Computed values

F6SbSc (Pnma)
functional: r2SCAN+rVV10
V/N: 13.0 Å³ per atom